{"compound": "Cs2Pb2I3Br3", "space_group": "Pmc21", "method": "r2SCAN meta-GGA", "direction-averaged hole mass mh (harmonic mean) [m0]": 1.218, "enthalpy of mixing ΔH_mix from the Pnma end members CsPbBr3 and CsPbI3 [meV per atom]": 12.31}
{"compound": "Au2NiZn3", "system": "slab cut parallel to the (101) plane, about 9 Å thick (on the ordered crystal's own axes), with Pd for the outermost Au", "method": "HSE06 hybrid DFT", "electron work function [eV]": 4.28}
{"compound": "NbSnTi2", "space_group": "P4/mmm, no. 123", "method": "r2SCAN meta-GGA", "DOS within ~0.4 eV of EF [states/eV per atom]": 0.833}
{"compound": "GaInSe3", "space_group": "P2_1/m, no. 11", "system": "isolated sheet, 4 layers", "method": "HSE12", "computed Eg^dir [eV]": 2.060}
{"compound": "BaCa4Pd5", "space_group": "P4/mmm, no. 123", "system": "Au atom occupying a Pd lattice site (Au_Pd) (13-fold site), 1 in 20", "method": "r2SCAN+rVV10", "DOS within ~0.4 eV of EF [states/eV per atom]": 0.304}
{"compound": "N3WY", "space_group": "C2/c, no. 15", "system": "(001) facet, 8.7 Å film", "method": "DFT (PBEsol)", "ionisation energy [eV]": 5.63}
{"compound": "ScIrCoB2", "space_group": "I-4m2", "system": "neutral Sc vacancy, 25-atom cell, from the pure elements", "method": "HSE06 hybrid DFT", "remark": "doubtful: it includes the strain energy of another functional's geometry", "E_form [eV]": 4.81}
{"compound": "GdNiAl4Ge2", "space_group": "R-3m", "system": "Si substituting for Ge, 1 in 8", "method": "HSE06 hybrid DFT", "remark": "doubtful: it includes the strain energy of another functional's geometry", "substitution energy [eV]": 0.23}